With DFT-r2SCAN, we obtain for orthorhombic HfTi2O (space group Cmmm, no. 65) a shear modulus μ of 107 GPa and a Young's modulus of elasticity of 263 GPa.

Calculations on tetragonal CsRh3O6 (space group P-4, no. 81) with DFT-r2SCAN yield a shear modulus μ of 30 GPa and a Young's modulus of elasticity of 82 GPa.

Calculations on monoclinic Ti2GaAl4Ge (space group C2/m, no. 12) with DFT-PBEsol yield a shear modulus μ of 92 GPa and a Young's modulus of elasticity of 218 GPa.

Calculations on trigonal Ca6Lu2O9 (space group P-3m1, no. 164) with DFT-r2SCAN yield a shear modulus μ of 71 GPa and a Young's modulus of elasticity of 180 GPa.

Calculations on trigonal MgV2F12 (space group P31c, no. 159) with r2SCAN+U+rVV10 yield a shear modulus μ of 17 GPa and a Young's modulus of elasticity of 41 GPa.

With DFT-r2SCAN, we obtain for Ca3PbCdS5 (space group Cm) a shear modulus μ of 35 GPa and a Young's modulus of elasticity of 89 GPa.

With r2SCAN+rVV10, we obtain for tetragonal ordered Mg0.25Cd0.5Zn0.25S (space group I-4, no. 82) a shear modulus μ of 21 GPa and a Young's modulus of elasticity of 57 GPa.

With r2SCAN+U, we obtain for layered lithium iron(III) oxide (space group R-3m, no. 166) a shear modulus μ of 79 GPa and a Young's modulus of elasticity of 198 GPa.

Calculations on orthorhombic V4Si2C (space group Pbam, no. 55) with DFT-r2SCAN yield a shear modulus μ of 125 GPa and a Young's modulus of elasticity of 312 GPa.

With r2SCAN+rVV10, we obtain for trigonal CsPtIr2Te6 (space group P-31m, no. 162) a shear modulus μ of 9 GPa and a Young's modulus of elasticity of 24 GPa.

With DFT-r2SCAN, we obtain for hexagonal Ba3Ir2O9 (space group P63/mmc, no. 194) a shear modulus μ of 21 GPa and a Young's modulus of elasticity of 56 GPa.

With DFT-r2SCAN, we obtain for Hf2ZrC2N (space group Immm) a shear modulus μ of 199 GPa and a Young's modulus of elasticity of 472 GPa.

Calculations on orthorhombic Ti3Mo3Re (space group Pnma, no. 62) with DFT-r2SCAN yield a shear modulus μ of 47 GPa and a Young's modulus of elasticity of 130 GPa.

Calculations on triclinic MnIn16GeAs6Se36 (space group P1, no. 1) with r2SCAN+rVV10 yield a shear modulus μ of 11 GPa and a Young's modulus of elasticity of 30 GPa.

Calculations on monoclinic TmCuO2 (space group P2/c, no. 13) with DFT-r2SCAN yield a shear modulus μ of 51 GPa and a Young's modulus of elasticity of 138 GPa.

With DFT-r2SCAN, we obtain for BaLaHf2N4 (space group P4/nmm) a shear modulus μ of 37 GPa and a Young's modulus of elasticity of 100 GPa.